DFT results

| Crystal | Space group | System | Functional | Remark | Result |
|---|---|---|---|---|---|
| NiPtMn2 intermetallic | #139 | - | r²SCAN | not the ground state | electronic DOS in a window of about ±0.4 eV centered on the Fermi energy 0.313 states/eV per atom; spin polarization around the Fermi energy -7.31 %; largest atomic spin magnetic moment 3.953 μB |
| NaCrSSe | #160 | - | GGA-PBE | - | cell parameter a 3.681 Å; unit-cell edge length c 20.03 Å; theoretical density 3.942 g cm⁻³; mean NN distance 2.579 Å; shortest interatomic distance 2.461 Å |
| BiSbSeTe2 | #160 | - | PET-OMat-S+D3(BJ) (machine-learned potential) | - | volume per atom 30.6 Å³ per atom |
| RuNiSi2 | Pmn21 | (100) surface, 4.5 Å film | GGA-PBEsol | - | E_surf 2.32 J m-2 |
| CaCu5-type LaNi5 | P6/mmm | - | DFT-LDA | - | magnetic moment 0.21 Bohr magnetons per atom |
| tantalum molybdenum nitride TaMoN2 | #164 | Sn-on-Mo substitution (SnMo) (site 1 of 2), 1 of 8 replaced | vdW-DF-cx | doubtful: it includes the strain energy of another functional's geometry | substitution energy E_sub 4.67 eV |
| TiTa2NbCo8 intermetallic | #156 | - | GGA-PBEsol | - | electronic DOS in a window of about ±0.4 eV centered on the Fermi energy 1.409 states/eV per atom; spin polarization around the Fermi energy -6.62 %; largest atomic spin magnetic moment 0.500 μB |
| ordered Ga0.2Al0.8As0.6Sb0.4(11-20) surface | #160 | film 8.3 angstroms in thickness | HSE | - | ionisation energy 5.46 eV |